HSE06 hybrid DFT run on PbO₂ (space group Pa-3) finished: calculated direct band gap = 2.24 eV
r2SCAN meta-GGA run on ThPd₆Sn (space group Fm-3m) finished: density = 11.94 g/cm^3, energy above the convex hull of competing phases = 15 meV per atom, cohesive energy of the solid = 4.92 eV/atom, electronic DOS g(EF) = 0.30 per eV per atom
r2SCAN meta-GGA run on Pd₃AuS₄ (space group P4₂/m) finished: shear modulus G = 32 GPa, Young's modulus (Y) = 89 GPa
HSE06 hybrid DFT run on KGaO₂ (space group I-42d) finished: calculated band gap Eg = 4.71 eV
r2SCAN meta-GGA run on Cu2Mo4O13 (space group P-1), (110) surface finished: surface energy γ = 0.22 J/m²
r2SCAN meta-GGA run on Sr₂SnO(0 1 0) (space group Cmcm) finished: surface energy γ = 0.55 J/m²
r2SCAN meta-GGA run on KZr₂O₂N (space group R3m) finished: magnetization M = 0.00 μB/atom
r2SCANh run on In14Ga13SbP28 (space group R3), no spin finished: heat of formation = -0.39 eV/atom
r2SCAN meta-GGA run on NbPd₃(0 1 0) (space group Pmmn) finished: surface energy γ = 1.86 J/m²
r2SCAN+rVV10 run on Lu₃Ru₂In(1 3 0) (space group Cmcm) finished: workfunction = 3.14 eV
r2SCAN+rVV10 run on KTl₂In₃Se₆ (space group C2/m), neutral V_In defect, In-rich conditions finished: formation enthalpy = 3.76 eV
r2SCAN meta-GGA run on Co₁₅Ge₂Si₃ (space group P4/mmm) finished: V/N = 11.1 Å³/atom
r2SCAN meta-GGA run on Sr2ZrSnSi2O10 (space group P-1) finished: ion-clamped dielectric constant = 3.31, lowest optical phonon frequency ω_opt(Γ) = 49 1/cm, top of the phonon spectrum at Γ with the LO–TO correction applied = 984 1/cm
r2SCAN meta-GGA run on Ta₂OsIr₄Pd(1 1 1) (space group P4/mmm) finished: surface energy γ = 3.02 J/m²
r2SCAN meta-GGA run on MgAl₄SiAs₆ (space group P-42₁m) finished: magnetization M = 0.00 μB/atom
PBE0 run on Ca₂LaMg₂Ge₂O₈(AsO₄) (space group I4₁/acd) finished: calculated band gap Eg = 5.74 eV
r2SCAN meta-GGA run on SrZr4C3N2 (space group R-3m), (10-17) surface finished: workfunction = 2.23 eV
HSE06 hybrid DFT run on SrPdO₃ (space group Pnma) finished: calculated band gap Eg = 1.28 eV
r2SCAN meta-GGA run on Sr₃NiCu₂ (space group Pnma) finished: bulk elastic modulus = 30 GPa
r2SCAN+rVV10 run on Sr₃Ni₄ (space group C2/m) (remark: the magnetic order is undecided) finished: maximum local magnetic moment = 0.43 Bohr magnetons, magnetization = 0.06 T, magnitude of the spin polarisation of the Fermi-level density of states = 27 %, energy of the lowest non-ferromagnetic order relative to the ferromagnetic state = 0.0 meV per magnetic atom
r2SCANh run on alpha-Fe₂O₃ (space group R-3c) finished: calculated band gap Eg = 2.86 eV; vs measured: band gap = 2.2 eV (hematite)
an independent-particle absorption spectrum (r2SCAN+rVV10, shifted to G0W0's gap) run on H2SiCO (space group Cmc21), gap: G0W0, wavelength: 193, thickness: 500 finished: calculated absorption onset relative to the band gap = 0.49 eV, index of refraction at 193 nm = 1.80, Δn(193 nm) = 0.184
r2SCAN meta-GGA run on Pd₂₁PtGe₈Te₆ (space group Cm) finished: magnetization M = 0.00 μB/atom
r2SCAN+rVV10 run on TlIn7P8 (space group P-42m) finished: heat of formation = -0.28 eV/atom